Calculated properties

1. Y4ScRu5 [P4/mmm]: r²SCAN average Bader volume per Y atom 14.2 Å3, average Bader volume per Sc atom 10.5 Å3, average Bader volume per Ru atom 24.3 Å3
2. Au2Ag8Mg [C2/m, monoclinic]: r²SCAN average Bader volume per Mg atom 6.2 Å3, average Bader volume per Ag atom 18.2 Å3, average Bader volume per Au atom 19.6 Å3
3. SnSr2Se3 [C2/c, monoclinic]: r2SCAN+rVV10 average Bader volume per Sr atom 19.4 Å3, average Bader volume per Sn atom 25.4 Å3, average Bader volume per Se atom 37.9 Å3
4. InCu2Ce [Fm-3m, cubic]: r²SCAN average Bader volume per Ce atom 19.9 Å3, average Bader volume per Cu atom 17.3 Å3, average Bader volume per In atom 22.1 Å3
5. BiCeNSe2 [P4/nmm, tetragonal]: r2SCAN+rVV10 average Bader volume per Ce atom 18.2 Å3, average Bader volume per Bi atom 24.1 Å3, average Bader volume per N atom 12.6 Å3, average Bader volume per Se atom 32.2 Å3
6. MnGdFrSe3 [Cmcm, orthorhombic]: r2SCAN+rVV10 average Bader volume per Fr atom 42.3 Å3, average Bader volume per Gd atom 17.4 Å3, average Bader volume per Mn atom 14.4 Å3, average Bader volume per Se atom 38.0 Å3
7. PdTeICl [P-1, triclinic]: r2SCAN+rVV10 average Bader volume per Pd atom 18.7 Å3, average Bader volume per Te atom 25.3 Å3, average Bader volume per I atom 36.1 Å3, average Bader volume per Cl atom 29.4 Å3
8. SiAs4Se8 [F-43m, cubic]: r2SCAN+rVV10 average Bader volume per Si atom 9.2 Å3, average Bader volume per As atom 17.7 Å3, average Bader volume per Se atom 30.6 Å3
9. PtMgBa2 [P3m1, trigonal]: r2SCAN+rVV10 average Bader volume per Ba atom 48.6 Å3, average Bader volume per Mg atom 19.1 Å3, average Bader volume per Pt atom 46.0 Å3
10. Pt7Y3Si4 [C2/m, monoclinic]: r²SCAN average Bader volume per Y atom 13.7 Å3, average Bader volume per Pt atom 21.3 Å3, average Bader volume per Si atom 11.9 Å3
11. Cs2HgBiH [P21/m]: r2SCAN+rVV10 average Bader volume per Cs atom 43.3 Å3, average Bader volume per Hg atom 33.9 Å3, average Bader volume per Bi atom 55.6 Å3, average Bader volume per H atom 14.6 Å3
12. InMgY2 [P4/mmm, tetragonal]: r²SCAN average Bader volume per Y atom 20.6 Å3, average Bader volume per Mg atom 24.0 Å3, average Bader volume per In atom 41.7 Å3
13. Al2CO [I-42d]: r²SCAN average Bader volume per Al atom 4.2 Å3, average Bader volume per C atom 21.2 Å3, average Bader volume per O atom 15.1 Å3
14. RuNbTe4 [Pmn21, orthorhombic]: r2SCAN+rVV10 average Bader volume per Ru atom 16.9 Å3, average Bader volume per Nb atom 14.7 Å3, average Bader volume per Te atom 30.9 Å3
15. palladium diselenide [R-3m, rhombohedral]: r2SCAN+rVV10 average Bader volume per Pd atom 15.5 Å3, average Bader volume per Se atom 23.7 Å3
16. SnCoSr2O6 [P4/mmm, tetragonal]: r2SCAN+U average Bader volume per Sr atom 15.9 Å3, average Bader volume per Co atom 7.0 Å3, average Bader volume per Sn atom 9.1 Å3, average Bader volume per O atom 12.7 Å3
17. Rh2In5 [C2/m]: r²SCAN average Bader volume per Rh atom 20.5 Å3, average Bader volume per In atom 20.3 Å3
18. Zn2Cu3V [P4/mmm, tetragonal]: r²SCAN average Bader volume per V atom 11.4 Å3, average Bader volume per Cu atom 13.2 Å3, average Bader volume per Zn atom 12.2 Å3
19. Sn2Pd2Mg3 [C2/m, monoclinic]: r²SCAN average Bader volume per Mg atom 6.8 Å3, average Bader volume per Pd atom 29.8 Å3, average Bader volume per Sn atom 28.2 Å3
20. MgLa3 [I4/mmm, tetragonal]: r²SCAN average Bader volume per La atom 35.1 Å3, average Bader volume per Mg atom 28.6 Å3
21. ZrCaGeO5 [C2/c, monoclinic]: r²SCAN average Bader volume per Ca atom 12.7 Å3, average Bader volume per Zr atom 9.9 Å3, average Bader volume per Ge atom 7.9 Å3, average Bader volume per O atom 15.3 Å3
22. Ga4ZnTi3 [Pmna, orthorhombic]: r²SCAN average Bader volume per Ti atom 11.7 Å3, average Bader volume per Zn atom 15.6 Å3, average Bader volume per Ga atom 18.2 Å3
23. Cs3B3Se10 [P-1]: r2SCAN+rVV10 average Bader volume per Cs atom 37.8 Å3, average Bader volume per B atom 6.4 Å3, average Bader volume per Se atom 32.2 Å3
24. Pt3MgCa2Ge4 [P-4m2, tetragonal]: r²SCAN average Bader volume per Ca atom 13.9 Å3, average Bader volume per Mg atom 6.1 Å3, average Bader volume per Pt atom 26.3 Å3, average Bader volume per Ge atom 19.9 Å3
25. Ga8PtPd2 [C2/m, monoclinic]: r²SCAN average Bader volume per Pd atom 18.7 Å3, average Bader volume per Pt atom 22.7 Å3, average Bader volume per Ga atom 15.1 Å3
26. sodium iron double tungstate [P2/c, monoclinic]: r2SCAN+U average Bader volume per Na atom 8.1 Å3, average Bader volume per Fe atom 7.7 Å3, average Bader volume per W atom 8.9 Å3, average Bader volume per O atom 13.4 Å3
27. AlBiBaSe4 [P21/m, monoclinic]: r2SCAN+rVV10 average Bader volume per Ba atom 28.0 Å3, average Bader volume per Bi atom 24.1 Å3, average Bader volume per Al atom 5.6 Å3, average Bader volume per Se atom 35.9 Å3
28. Hf5La [P-62m, hexagonal]: r²SCAN average Bader volume per La atom 24.3 Å3, average Bader volume per Hf atom 24.3 Å3
29. Ga2ZnPtSr [I-4m2, tetragonal]: r²SCAN average Bader volume per Sr atom 18.5 Å3, average Bader volume per Pt atom 26.2 Å3, average Bader volume per Zn atom 17.0 Å3, average Bader volume per Ga atom 19.1 Å3
30. Rh9Nb2Sc [P4/mmm, tetragonal]: r²SCAN average Bader volume per Sc atom 9.3 Å3, average Bader volume per Nb atom 11.8 Å3, average Bader volume per Rh atom 15.8 Å3
31. V2P3O12 [P21/c, monoclinic]: r2SCAN+U average Bader volume per V atom 6.4 Å3, average Bader volume per P atom 2.7 Å3, average Bader volume per O atom 15.2 Å3
32. ScHf2Rh5 [Pbam]: r²SCAN average Bader volume per Sc atom 9.4 Å3, average Bader volume per Hf atom 12.5 Å3, average Bader volume per Rh atom 18.5 Å3